GGA-PBEsol run on Mg3Zn3S4Se2 [#146], m/n superlattice, m = 1, n = 1 finished: crystallographic density Dx = 3.499 g/cm^3, average nearest-neighbor distance ⟨dNN⟩ = 2.374 angstrom, a = 6.868 angstrom, c = 19.35 angstrom, Zn–neighbour distance averaged over the 4 closest atoms = 2.399 angstrom, Mg–neighbour distance averaged over the 4 closest atoms = 2.453 angstrom
PBE+D3(BJ) run on WMoS2TeSe [P3m1], 2 + 2 superlattice finished: crystallographic density Dx = 7.851 g/cm^3, average nearest-neighbor distance ⟨dNN⟩ = 2.484 angstrom, a = 3.265 angstrom, c = 25.22 angstrom, Se–neighbour distance averaged over the 3 closest atoms = 2.540 angstrom, Te–neighbour distance averaged over the 3 closest atoms = 2.709 angstrom
GGA-PBE run on ordered HgS0.5Se0.5 [#115] finished: crystallographic density Dx = 7.362 g/cm^3, average nearest-neighbor distance ⟨dNN⟩ = 2.637 angstrom, a = 4.337 angstrom, c = 6.142 angstrom, Hg–neighbour distance averaged over the 4 closest atoms = 2.658 angstrom
GGA-PBE run on TiNbSiGe [#25] finished: crystallographic density Dx = 6.260 g/cm^3, average nearest-neighbor distance ⟨dNN⟩ = 2.634 angstrom, a = 3.629 angstrom, lattice parameter b = 3.805 angstrom, c = 4.638 angstrom, Nb–neighbour distance averaged over the 12 closest atoms = 2.861 angstrom